Simulation summary

When W at the Σ9 (221)[1-10] symmetric tilt grain boundary in bcc Mo (one solute atom per 0.89 nm²) is calculated with DFT (PBEsol) (remark: the same calculation in r2SCAN missed its lab check), the segregation energy at the most stable site, relative to a substitutional site in bulk Mo (negative = favorable segregation) is 0.00 eV.
We ran CCSD(T)//ωB97X-D3(BJ) on the gas-phase electron-impact dissociative ionization GeH2(NH3) + e⁻ → H⁺ + GeH(NH3) + 2e⁻ (remark: not checked against measurements) and found that its thermodynamic threshold (T = 0 K) is 16.63 eV.
When an isolated neutral P–Nb atom pair (b = 0 trajectory on the lowest electronic state found, as a function of relative translational energy) is calculated with scalar-relativistic MP2 (remark: not checked against measurements), the apsis of the collision at 1 eV is 1.665 Å, the apsis of the collision at 3 eV is 1.612 Å, the apsis of the collision at 10 eV is 1.480 Å, the apsis of the collision at 100 eV is 1.020 Å, the apsis of the collision at 300 eV is 0.771 Å and the apsis of the collision at 1000 eV is 0.526 Å.
When CH<sub>3</sub>C(C)NC(CH<sub>3</sub>)NC(CH<sub>2</sub>)CH<sub>2</sub>* on Cu(111) is calculated with r2SCAN+rVV10//rev-vdW-DF2 (remark: the same calculation in rev-vdW-DF2 missed its lab check), the formation energy (gas-phase references: CH4, NH3, H2) is 11.13 eV.
When an isolated pair of neutral Ru and Os atoms (lowest electronic state found, relative to the separate atoms) is calculated with scalar-relativistic PBE0 (remark: not checked against measurements; lacks spin-orbit coupling, which matters here), the V(r = 1.1 Å) is 138.7 eV, the V(r = 1.2 Å) is 81.86 eV, the V(r = 1.3 Å) is 47.06 eV, the V(r = 1.4 Å) is 25.90 eV, the V(r = 1.5 Å) is 13.21 eV and the V(r = 1.6 Å) is 5.692 eV.
We ran r2SCAN meta-GGA on silicon (Si) [Fd-3m] (relaxed [100] tensile loading at a fixed hydrostatic pressure of −2 GPa, stress and strain measured from equilibrium at that pressure) and found that its volume change at 1% tensile strain is 0.5 %, its volume change at 2.5% tensile strain is 1.3 %, its volume change at 5% tensile strain is 2.7 %, its volume change at 7.5% tensile strain is 4.2 %, its volume change at 10% tensile strain is 5.8 % and its volume change at 12.5% tensile strain is 7.6 %.
We ran r2SCAN+rVV10//rev-vdW-DF2 on an adlayer of acac on Al-terminated RuAl(100) (1.07 nm² cell, acac: acetylacetonate) (remark: not checked against measurements; lies above a mixture of thinner and denser layers in rev-vdW-DF2) and found that its integral formation energy per adsorbate at 1.9 nm⁻² coverage, vs. CH4(g), H2O(g) and H2(g) is 3.49 eV.
When an ordered monolayer of the phosphonic acid C12H27O3P (R-PO(OH)2 → RPO3* + H2, R = dodecyl) on bare Co(0001) surface (grafting density 4.76 molecules/nm², 1 per simulation cell) is calculated with r2SCAN+rVV10 on rev-vdW-DF2 geometries (remark: this kind of calculation missed its lab check; such changes were mostly too negative), the ΔΦ is -1.87 eV.
When CH3C(CH2)OH on the Al/Co-terminated (110) surface of CoAl is calculated with RPBE//rev-vdW-DF2 (remark: the same calculation in rev-vdW-DF2 missed its lab check), the energy of adsorption (negative = exothermic) is -0.39 eV and the formation energy (gas-phase references: CH4, H2O, H2) is 3.33 eV.
When the gas-phase ion-pair formation e⁻ + TiF4(PMe3) → TiF4⁻ + PMe3⁺ + e⁻ is calculated with PBE0-D3(BJ)//ωB97X-D3(BJ) (remark: not checked against measurements), the thermodynamic threshold (T = 0 K) is 6.73 eV.
When the F_O-V_Ga complex in β-gallium oxide (most favourable atomic arrangement for each defect charge) is calculated with HSE06 hybrid DFT (remark: the supercell may bias an open shell's anisotropy; not checked against measurements), the slope of the defect formation energy versus biaxial strain in the (001) plane (tensile positive) for charge state 0 is 87 meV/% and the strain derivative of the defect formation energy under uniaxial tension along [100], charge state 0 is -25 meV/%.
When a Zr_Zn center in wurtzite zinc oxide [P63mc] (q = +2, w/o free-carrier scattering, directional avg.) is calculated with r2SCAN + T-matrix and Boltzmann transport (remark: this method missed its lab check on dopants that give free carriers; the defect's scattering is probably a little low; the change in the bonds probably reaches beyond the atoms calculated), the lattice thermal conductivity at 300 K for a defect concentration of 1 × 10¹⁷ cm⁻³ is 48.0 W m-1 K-1, the lattice thermal conductivity at 300 K for a defect concentration of 1 × 10¹⁸ cm⁻³ is 47.2 W m-1 K-1, the lattice thermal conductivity at 300 K for a defect concentration of 1 × 10¹⁹ cm⁻³ is 42.9 W m-1 K-1, the phononic thermal conductivity at 300 K with 1 × 10²⁰ defects per cubic centimeter is 29.2 W m-1 K-1 and the phonon thermal conductivity at 300 K and a defect density of 1 × 10²¹ cm⁻³ is 11.8 W m-1 K-1.